DFT results

Formula  Symmetry  Functional  Real part of the relative permittivity at 633 nm  ε_2 at 633 nm
Ti5Al2C3  R-3m, No. 166  r²SCAN  5.6  17
LaCuGa6  P4/mmm, No. 123  r²SCAN  0.51  24
Ca2PtSi2  C2/m, No. 12  r²SCAN  -0.65  14
LaAuIn  P-62m, No. 189  r²SCAN  -4.0  26